Simulation summary

Calculations on the (010) surface of In5P2As2Sb (Cm) (6.5 Å film) with PBEsol+D3 (remark: doubtful: it includes the strain energy of another functional's geometry) yield a γ_surf of 0.76 J m-2.

With r2SCAN, we obtain for the (100) surface of GaAl4As2Sb3 (I-4m2) (8.4 Å film) an electron affinity (EA) of 4.05 eV.

Calculations on In3Bi3Se7S (R3m) with r2SCAN yield a mass per unit volume of 6.129 g/cc, a mean NN distance of 2.729 Å, a unit-cell parameter a of 8.455 Å, a unit-cell parameter c of 20.43 Å, an average nearest-neighbor distance around Se (CN = 4) of 2.867 Å and an average nearest-neighbor distance around S (CN = 4) of 2.796 Å.

With HSE06+D3(BJ), we obtain for As substituting for S (site 1 of 2) in 4Hb-TaS2 (P63/mmc) (1 in 24) a density of states within about 0.4 eV of the Fermi energy of 0.386 states/eV per atom.

Calculations on Ta4AuC3 (P63/mmc) with r2SCAN yield a density of states within about 0.4 eV of the Fermi energy of 0.375 states/eV per atom.

With PBEsol, we obtain for S_F (site 3 of 3) in SrGaF5 (C2/c) (1 of 20 replaced) a computed width of the largest electronic gap close to EF of 2.909 eV and a computed energy gap between occupied and unoccupied states of 0.690 eV.

Calculations on Pd10CdGaAs2 (Pmmm) with PBEsol (remark: doubtful: the average over energy may be far from the value at the Fermi level itself, and can even change the other way) yield a density of states within about 0.4 eV of the Fermi energy of 0.335 states/eV per atom.

Calculations on Mo_Zr (q = 0) in Zr2Mo3Si4 (P21/c) (36-atom cell, μi = μi(pure element)) with PBEsol yield a formation enthalpy of 2.39 eV.